DFT results

Compound & Space group & Case & Theory & Electron affinity χ [eV] \\
\hline
Mg2InTaO6 & R3 & (11-20) surface, ending in 2 O over O, from the bulk band edges & DFT (r2SCAN) & 3.2 \\